First-principles data

- tetragonal AgIn<sub>2</sub>Sn<sub>2</sub> in I4/mmm, +2% axial strain along [110] at fixed cross-section: DFT-LDA DOS near E<sub>F</sub> (about ±0.2 eV) 0.411 states/eV per atom
- rock-salt SnAs in Fm-3m: DFT (PBEsol) (remark: doubtful) DOS near E<sub>F</sub> (about ±0.2 eV) 0.348 states/eV per atom